Calculated properties

1. YGe2NbO8 (#119), Bi on the Ge site (site 1 of 2), 1 in every 6 substituted: PBE0 (remark: doubtful: the k-mesh, or the interpolation on it, may be too coarse) calculated widest gap near the Fermi level 1.045 eV, net spin moment of the cell 0.500 μB, largest spin moment on one atom 0.080 μB